DFT results

Si(100)-(2×1), with one H on each dimer atom, etch step (*Si)2(*SiH)SiF + HF(g) + H2O(g) → (*Si)(*SiH)SiF2 + *SiH + H2O(g) (HF breaking the Si-Si back bond, with H2O as the proton's relay), 1.18 nm² cell | r2SCAN+rVV10 (remark: the saddle covers only a later part of the step) | zero-point correction to the activation barrier (from the adsorbed state): -0.07 eV | zero-point correction to the transition-state energy (relative to the separated reactants): 0.10 eV
amorphous SiO2 with 4.1 F per nm², etch step (*O)2SiF2 + F(g) → (*O)SiF3 + *O• (F• breaking the Si-O back bond, from the Si side), at a site where one Si atom starts bonded to F at 1.56, F at 1.58, O at 1.60, O at 1.61 Å, 1.45 nm² cell | r2SCAN+rVV10 (remark: one patch of a glass that a learned potential made; one site of one small amorphous model; the saddle covers only a later part of the step; the surface is metastable, as it has a lower form) | zero-point correction to the activation barrier (from the start of the path): 0.01 eV | zero-point correction to the transition-state energy (relative to the separated reactants): 0.01 eV
(0001) face of ruthenium with 0.25 monolayer of atomic oxygen in a (2×2) superstructure on threefold hcp sites, reaction Ru(EtCp)2 → C14H17Ru* + H* (dissociative adsorption), periodic surface cell, 1.01 nm² | r2SCAN+rVV10 | zero-point correction to the activation barrier (from the adsorbed state): -0.16 eV | zero-point correction to the transition-state energy (relative to the separated reactants): -0.17 eV | zero-point correction to the adsorption energy before reaction: -0.01 eV | zero-point correction to the reaction energy (from the separated reactants to the product): -0.13 eV
Ge(111) surface with each topmost Ge atom bonded to one H atom, etch step (*Ge)SiHF2 + HCl(g) → *GeH + SiHClF2(g) (HCl breaking the last Si-Ge back bond), supercell cross-section 1.25 nm² | r2SCAN+rVV10 | zero-point correction to the activation barrier (from the adsorbed state): -0.04 eV | zero-point correction to the transition-state energy (relative to the separated reactants): -0.01 eV | zero-point correction to the adsorption energy before reaction: 0.03 eV | zero-point correction to the reaction energy (from the separated reactants to the separated products): 0.05 eV
clean Si(001)-2×1 with one Ge atom at the nearest top-layer site of the same type, not bonded to the site, reaction Si2H6(g) → Si2H5* + H* (dissociative adsorption) at the two atoms of one dimer (bare Si and bare Si), periodic surface cell, 2.36 nm² | r2SCAN+rVV10 | zero-point correction to the activation barrier (from the adsorbed state): -0.02 eV | zero-point correction to the transition-state energy (relative to the separated reactants): 0.00 eV | zero-point correction to the adsorption energy before reaction: 0.02 eV | zero-point correction to the reaction energy (from the separated reactants to the product): 0.04 eV
hydroxylated β-Ga$_{2}$O$_{3}$(010) with a terminal-OH coverage of 5.8 per nm² and a bridging-OH coverage of 5.8 per nm², reaction O-H* + MoO2Cl2 → O-MoO2Cl* + HCl (first ligand exchange), periodic surface cell, 1.37 nm² | r2SCAN+rVV10 | zero-point correction to the activation barrier (from the adsorbed state): -0.11 eV | zero-point correction to the transition-state energy (relative to the separated reactants): -0.09 eV | zero-point correction to the adsorption energy before reaction: 0.02 eV | zero-point correction to the reaction energy (from the separated reactants to the separated products): -0.11 eV
4H-SiC(0001), with one H on each top Si atom, reaction Si-H* + SiMe3(NMe2) → Si-SiMe3* + HNMe2 (ligand exchange on a hydrogen-ended surface), 0.98 nm² cell | r2SCAN+rVV10 (remark: on the hexagonally stacked one of this polytype's two terraces) | zero-point correction to the activation barrier (from the adsorbed state): 0.06 eV | zero-point correction to the transition-state energy (relative to the separated reactants): 0.06 eV | zero-point correction to the adsorption energy before reaction: 0.00 eV | zero-point correction to the reaction energy (from the separated reactants to the separated products): 0.08 eV
hydroxylated monoclinic HfO$_{2}$($\bar{1}$11) with 2.3 terminal and 2.3 bridging OH/nm², reaction O-SiMe2(NMe2)* + H2O → O-SiMe2(OH)* + HNMe2 (co-reactant's ligand exchange; following O-H* + SiMe2(NMe2)2 → O-SiMe2(NMe2)* + HNMe2; the grafted Si is bonded to one O of the surface), periodic surface cell, 1.31 nm² | r2SCAN+rVV10 | zero-point correction to the activation barrier (from the adsorbed state): -0.07 eV | zero-point correction to the transition-state energy (relative to the separated reactants): 0.04 eV | zero-point correction to the adsorption energy before reaction: 0.11 eV | zero-point correction to the reaction energy (from the separated reactants to the separated products): 0.14 eV
(0001) surface of β-Si$_{3}$N$_{4}$ terminated by Cl (6.0 nm⁻²) and NH (6.0 nm⁻²), etch step (*N)2(*NH)SiCl + HCl(g) → (*N)2SiCl2···*NH2 (HCl adding across the Si-N back bond (to *NH)), supercell cross-section 1.50 nm² | r2SCAN+rVV10 | zero-point correction to the activation barrier (from the adsorbed state): 0.11 eV | zero-point correction to the transition-state energy (relative to the separated reactants): 0.14 eV | zero-point correction to the adsorption energy before reaction: 0.03 eV | zero-point correction to the reaction energy (from the separated reactants to the product): 0.17 eV
bare anatase TiO2(001), etch step CHF3(g) → CF2 (near the surface, with no covalent bond to it) + F (on 1 Ti) + H (on 1 O) (CHF3 breaking its C-F bond), 1.28 nm² cell | r2SCAN+rVV10 (remark: the saddle covers only a later part of the step) | zero-point correction to the activation barrier (from the adsorbed state): -0.19 eV | zero-point correction to the transition-state energy (relative to the separated reactants): -0.15 eV